Simulation summary

Formula, Symmetry, System, Method, Mean outward relaxation of the nearest neighbours around the defect [Å], Largest displacement magnitude among host-lattice atoms [Å]
NbReSe₈W₂, Imm2, "neutral W vacancy defect, 24-atom supercell", r2SCAN+D3(BJ), 0.004, 0.467
NaP₂S₆Y, P-1, "neutral Y vacancy defect, 40-atom supercell", r²SCAN, -0.089, 0.785
BaPt4Al6, P-6m2, "neutral Pt vacancy (8-fold site), 33-atom cell", r²SCAN, 0.114, 0.308
In2Ga5Sb7, R3m, "neutral In vacancy (site 2 of 2), 42-atom cell", r²SCAN, -0.454, 0.481